formula  space group  case  measured  method  CBM effective mass [m₀]
strontia  #225  with the lattice vectors of BaO  unstrained SrO (phase not stated): electron mass = 0.54 m_e (600 to 700 K, Hall mobility)  PBE+D3  0.31